{"compound": "LaSrRbTeO6", "space_group": "F-43m", "method": "PET-OMAD-S (machine-learned potential)", "atomic volume [A^3/atom]": 16.1}
{"compound": "tungsten triselenide", "space_group": "P-421m", "method": "HSE06@PBE", "calculated bandgap [eV]": 1.30}